| Formula | Space group | Functional | Result |
|---|---|---|---|
| Lu3ScHf2C4 | C2, monoclinic | r2SCAN | average distance between Sc and its 4 nearest neighbours 2.352 Å; average distance between Lu and its 4 nearest neighbours 2.414 Å |
| Lu3ScS3O4 | Amm2, orthorhombic | HSE06 | average distance between Sc and its 4 nearest neighbours 2.079 Å |
| Cu2ScAlCl8 | C2, monoclinic | r2SCAN | average distance between Sc and its 4 nearest neighbours 2.358 Å; average distance between Al and its 4 nearest neighbours 2.157 Å |